* Sr5Pd2Ag (space group I4/mcm): r²SCAN mean Bader basin volume (Sr) 25.1 Å³, mean Bader basin volume (Pd) 39.7 Å³, mean Bader basin volume (Ag) 57.4 Å³
* In₃Tl₂CsF₁₂ (space group R3̄m): r²SCAN field gradient Vzz (Cs) 5.04 ×10²¹ V/m², field gradient's asymmetry (Cs) 0.00, quadrupole coupling size (Cs) 0.418 MHz, highest NQR line (Cs) 0.090 MHz, field gradient Vzz (Tl) -14.7 ×10²¹ V/m², field gradient's asymmetry (Tl) 0.00
* Ni₉MgCa₂ (space group R3̄m): r²SCAN formation energy -0.06 eV/atom
* TiTaNbPd (space group F-43m): r²SCAN mean Bader charge (Ti) 1.22 e, mean Bader charge (Ta) 0.52 e, mean Bader charge (Nb) -0.26 e, mean Bader charge (Pd) -1.48 e
* Cs4Ag6S5 (space group P31m): r²SCAN+rVV10 mean electron effective mass 0.95 m_e
* Cu₂LiCs₃Br₈ (space group C2/m): r²SCAN+U+rVV10 net magnetic moment 0.00 μB/atom
* Sc₂Sr₃O₅Se (space group P4/mmm): r²SCAN nearest neighbours (Sc–O) 1.97 Å, nearest neighbours (Sr–O) 2.53 Å, nearest neighbours (Sr–Se) 3.37 Å
* In₂Pd₉Hf (space group P4/mmm): r²SCAN shear modulus 57.2 GPa, Young's modulus 154 GPa, Poisson ratio 0.35, density 11.9 g/cm³, hydrostatic bulk modulus 168 GPa, universal anisotropy index 1.2
* VLaOSe₂ (space group C2/m): r²SCAN largest spin moment within a sphere 1.86 μB
* YAgTeSe (space group P21): r²SCAN+rVV10 elastic constant (C11) 73.8 GPa, elastic constant (C12) 42.2 GPa, elastic constant (C13) 42.5 GPa, elastic constant (C22) 84.1 GPa, elastic constant (C23) 40.9 GPa, elastic constant (C33) 79.8 GPa
* SnIn₉Mg₂ (space group P4/mmm): r²SCAN resistivity times mean free path along worst axis 12.5 ×10⁻¹⁶ Ω m²
* HfNiB4 (space group Pbam): r²SCAN unscreened plasma energy of free electrons 3.09 eV, least unscreened plasma energy over polarisations 2.68 eV, lowest plasmon 22.17 eV, sunlight absorbed by an opaque piece 48 %, daylight through a 10 nm film 33 %, width of hyperbolic range 0.00 eV